{"compound": "Y2TaNbO8", "space_group": "P2", "method": "PBEsol", "electron band mass [m₀]": 2.60}
{"compound": "K₂BaTa₂O₇", "space_group": "I4/mmm, #139", "method": "PBEsol", "electron band mass [m₀]": 0.43}
{"compound": "HfZr₃O₈", "space_group": "P-4m2, #115", "method": "r2SCAN", "electron band mass [m₀]": 0.90}
{"compound": "CsIrS₂", "space_group": "R3m, #160", "method": "MVS", "electron band mass [m₀]": 0.50}
{"compound": "CsK₂AsO₄", "space_group": "I-42m, #121", "system": "-0.5% uniaxial strain along [110]", "method": "PBEsol", "electron band mass [m₀]": 0.43}
{"compound": "CaPdO₃", "space_group": "P6₃/mmc, #194", "system": "at 8 GPa", "method": "mBJ", "electron band mass [m₀]": 1.14}
{"compound": "C₂₆H₂₀N₂O₄Te₄", "space_group": "C2/c, #15", "method": "optB88-vdW", "electron band mass [m₀]": 2.05}
{"compound": "C₂₂H₁₂Se₄", "space_group": "P-1, #2", "method": "rVV10", "electron band mass [m₀]": 2.06}